Calculated properties

crystal & symmetry & system & theory & remark & result & lab value \\
\hline
Pb4Zn2Se3Te3 & Cm & on the lattice of Pb4Cd2Se3Te3 & LDA & - & calculated smallest direct gap 0.392 eV & - \\
Lu2TeH4 & R-3m & - & AM05 & - & formation energy -0.75 eV/atom & - \\
monoclinic WV$_{3}$Si$_{3}$Ge & #6 & - & LDA & - & density of states within about 0.2 eV of the Fermi level 0.633 states/eV per atom & - \\
rhombohedral zinc germanium diarsenide (ZnGeAs$_{2}$) & #160 & - & PBEsol & - & density 5.303 g/cm³; mean distance to the nearest neighbour 2.414 Å; lattice constant a 4.010 Å; lattice constant c 19.42 Å; mean distance from the Ge site to its 4 nearest neighbours 2.498 Å & ZnGeAs2 (chalcopyrite, I-42d): density = 5.32 g/cm³ \\
tetragonal LiAgIn$_{2}$S$_{4}$ & #82 & - & PET-MAD-S 1.6 (machine-learned potential) & - & volume 23.7 Å³/atom & - \\
monoclinic BeCdSn$_{2}$SbAs$_{3}$ & #8 & -3.6% biaxial strain in the (001) plane, other dimensions held & PBEsol & - & lowest optical phonon at the zone centre (negative if imaginary) 39.07 cm⁻¹ & - \\
BaSrSn2Se4 & P2/m & - & r2SCAN & - & volume 30.9 Å³/atom & - \\
rhombohedral HgPbF$_{6}$ & #148 & - & PBE0 & doubtful: it relaxed to a cell whose proportions differ from the given one's by over 8% & lowest optical phonon at the zone centre (negative if imaginary) 67.86 cm⁻¹ & - \\